First-principles data

Compound, Symmetry, Case, Functional, Remark, Result
HfVS2Se2, -, ultrathin sheet, DFT (LDA), -, work function φ 5.61 eV
Sc6AlN7, C2/m, "(100) surface, 9.8 Å film", DFT-PBEsol, -, ionization potential 3.53 eV
HfNbNiGe2, C2/m, -, optB88-vdW, -, density of states N(E) averaged over approximately E_F ± 0.4 eV 0.510 states/eV per atom
Ti3Nb2Cr2, C2/m, -, DFT (LDA), -, density of states N(E) averaged over approximately E_F ± 0.4 eV 1.341 states/eV per atom
Ti3Ir2Ge3, P-62m, -, DFT-HSE06, -, density of states N(E) averaged over approximately E_F ± 0.2 eV 0.559 states/eV per atom
GeSb2Te4, R3m, "Rh atom occupying a Ge lattice site (RhGe), sublattice concentration 1/7", r2SCAN+rVV10, -, a-axis lattice constant 4.197 angstrom; unit-cell edge length c 42.61 angstrom; average distance from the impurity site to the 3 nearest atoms 2.709 angstrom; relative variation of the volume per atom -1.992 %
IrCo6Ni, P-6m2, -, HSEsol, "doubtful: the run may have ended in a false, metastable or unconverged electronic or spin state", density of states N(E) averaged over approximately E_F ± 0.4 eV 0.478 states/eV per atom; spin polarization around the Fermi energy -55.78 %; max. atomic spin moment m_s 2.106 Bohr magnetons
Mg8PdAu2, Immm, "(001) surface, 18.7 Å film", DFT (LDA), doubtful: it includes the strain energy of another functional's geometry, surface formation energy 1.06 J/m2
Rb2UO4, I4/mmm, "(1 0 0)-oriented surface, film thickness 6.5 Å", TASK, -, EA 2.19 eV
TaFeCo4, F-43m, "Nb atom occupying a Ta lattice site (NbTa), sublattice concentration 1/4", PET-OMat-S (machine-learned potential), -, substitutional energy 0.22 eV
Ba2Pd5B4, C2/m, "C atom occupying a B lattice site (CB) (9-fold site), sublattice concentration 1/12", DFT-PBEsol, -, density of states N(E) averaged over approximately E_F ± 0.4 eV 0.275 states/eV per atom
Ti2NbMoC4, R-3m, "(11-20) surface, 6.1 Å film", DFT-r2SCAN, -, density of states N(E) averaged over approximately E_F ± 0.2 eV 0.522 states/eV per atom
Sc4In3N7, Imm2, "C substituting for N (site 3 of 7), 1 in 14", DFT-r2SCAN, "doubtful: the moment doesn't fit the electron count, so bands are partly filled on this k-mesh", net spin magnetic moment per cell 0.750 Bohr magnetons; max. atomic spin moment m_s 0.293 Bohr magnetons
MoAl2Cu3, C2, -, EAM (force field), doubtful: it relaxed to a cell whose proportions differ from the given one's by over 8%, volume per atom 14.6 Å3/atom
Ra2ZrO4, I4/mmm, "(1 0 0)-oriented surface, film thickness 10.5 Å", DFT-HSE06, -, EA 1.10 eV
Fe2Hf3Si4, C2/m, "(0 1 0)-oriented surface, film thickness 3.9 Å", DFT-HSE06, doubtful: it includes the strain energy of another functional's geometry, surface formation energy 1.60 J/m2
HfZr4TiN6, P3m1, "Sn atom occupying a Zr lattice site (SnZr) (site 1 of 4), sublattice concentration 1/16", r2SCAN+rVV10+SOC, -, density of states N(E) averaged over approximately E_F ± 0.4 eV 0.347 states/eV per atom
Zr2IrPtSi2, Pmn21, -, MS0, doubtful: it includes the strain energy of another functional's geometry, formation energy from the elements -1.13 eV per atom
Pt7Cu5, P4mm, "Ni atom occupying a Pt lattice site (NiPt) (site 4 of 7), dopant: Ni, 7.14%", AM05, -, density of states N(E) averaged over approximately E_F ± 0.4 eV 1.036 states/eV per atom; spin polarization around the Fermi energy -5.33 %; net spin magnetic moment per cell 1.028 Bohr magnetons; max. atomic spin moment m_s 0.495 Bohr magnetons
LaThPt4Si4, C2/m, "Ga substituting for Si (site 2 of 2), 1 in 12", DFT-r2SCAN, -, substitutional energy 0.11 eV
ordered Mg0.2Zn0.8Pt, P4/mmm, "(1 1 0)-oriented surface, film thickness 8.1 Å", DFT-r2SCAN, -, average nearest-neighbour interatomic distance 2.616 angstrom; z_max − z_min of the slab's atomic positions 6.486 angstrom; shortest nearest-neighbor distance 2.536 angstrom
ScFeSi, P4/nmm, "(1 0 0)-oriented surface, film thickness 11.7 Å", DFT-r2SCAN, doubtful, surface formation energy 1.86 J/m2
LiCrSe2, -, "(11-20) film, about 7 Å thick ({110} on the underlying cubic axes)", DFT-r2SCAN, -, magnetic moment per atom 0.75 μB per atom
Ga8TeSe7, P1, "Cl substituting for Se (site 3 of 7), 1 in 14", rVV10, doubtful, net spin magnetic moment per cell 0.104 Bohr magnetons; max. atomic spin moment m_s 0.011 Bohr magnetons